Calculated properties

According to PBE, FeB-type zirconium monosilicide has a DOS near E_F (about ±0.2 eV) of 0.253 states/eV per atom.